Simulation summary

| compound | space group | system | experiment | theory | absorption edge at α = 10 μm⁻¹ [eV] | reflectance at 589 nm [%] | optical constant n at 589 nm | imaginary part of the refractive index at 589 nm | optical constant n at 193 nm | imaginary part of the refractive index at 193 nm |
|---|---|---|---|---|---|---|---|---|---|---|
| tetragonal Br3CsSn | - | in the CsPbBr3 lattice | - | DFT-PBEsol | 1.951 | 25.46 | 2.859 | 0.671 | 1.779 | 0.709 |
| orthorhombic S2Si | - | (010) plane strained biaxially by -1.5% | - | rev-vdW-DF2 | 3.866 | 17.06 | 2.407 | 0.000 | 2.900 | 1.546 |
| trigonal Cl3Co | P-31m | - | - | DD-RSH-CAM | 4.626 | 13.07 | 2.132 | 0.000 | 2.293 | 1.522 |
| Au2GaAsSe4 | I-4 | on the lattice of Ag2GaAsSe4 | - | PBE0-1/3 | 2.527 | 33.82 | 3.779 | 0.000 | 2.259 | 1.299 |
| Ag2CaSiS4 | Pmn21 | +3% biaxial strain in the (001) plane, other dimensions held | - | DFT-PBEsol | 2.997 | 23.46 | 2.876 | 0.088 | 2.016 | 1.434 |
| orthorhombic BiInO3 | Pna21 | (100) plane strained biaxially by +2.25% | - | DFT-r2SCAN | 3.591 | 17.70 | 2.453 | 0.000 | 1.969 | 1.456 |
| chalcopyrite CuGaSe2 | I-42d | +1.6% biaxial strain in the (110) plane | unstrained CuGaSe2 (I-42d): refractive index 2.74 (single crystal, at 2480 nm, at 0.5 eV) | DFT-r2SCAN | 1.754 | 34.38 | 3.352 | 1.221 | 2.076 | 1.840 |
| monoclinic Au2S2SiTe2Zn | C2 | - | - | HSE12s | 2.557 | 28.96 | 3.330 | 0.002 | 1.855 | 1.952 |
| orthorhombic Br3CsPb | - | -2.4% uniaxial deformation along [010], cell otherwise fixed | - | rSCAN | 4.167 | 12.87 | 2.119 | 0.000 | 1.296 | 1.480 |
| monoclinic ordered Sr0.5Ca0.5Bi2O4 | Cm | - | - | DD-RSH-CAM | 4.864 | 12.92 | 2.122 | 0.000 | 2.432 | 1.099 |
| tetragonal BeCu2GeS4 | I-4 | - | - | DFT-HSE06 | 3.134 | 20.51 | 2.656 | 0.000 | 2.856 | 1.406 |
| tetragonal NaPoRb | P4/nmm | - | - | WC | 2.464 | 21.12 | 2.652 | 0.333 | 0.854 | 1.312 |
| tetragonal Mg7MnO8 | P4/mmm | +1% uniaxial deformation along [110], cell otherwise fixed | - | DFT-r2SCAN | 5.595 | 7.911 | 1.783 | 0.000 | 2.064 | 0.306 |
| MgTe | F-43m | -4.5% uniaxial strain along [111], other dimensions held | - | revPBE0 | 5.061 | 14.80 | 2.250 | 0.000 | 2.494 | 2.707 |
| BaCu2Se2 | Pnma | +1.5% biaxial strain in the (001) plane | - | GW (G0W0 from r2SCAN) | 2.227 | 29.45 | 3.322 | 0.392 | 2.425 | 1.780 |
| hexagonal ordered Cd0.5Zn0.5S0.5Se0.5 | P63mc | in the MgZnSSe lattice | - | DFT-r2SCAN | 3.429 | 21.40 | 2.708 | 0.179 | 2.417 | 2.050 |